Computed values

Compound & Case & Functional & Remark & Passivation reaction energy (negative if exothermic) exchanging atoms with orthorhombic S8 and H2 molecules (Fermi level at mid-gap of Si) [eV] & Passivation reaction energy (negative if exothermic) from H2S, releasing 1/2 H2 (Fermi level at mid-gap of Si) [eV] \\
\hline
a Si dangling bond (backed by two N and one O) with added SH near the interface of Si2N2O on Si(001) & 3.4 Å into the amorphous Si2N2O from interface 2 & HISS & one site in one model; the site was built around H, so may be tight; a lower structure may be missing; its depth differs with its charge; not checked against measurements & 1.12 & 1.62 \\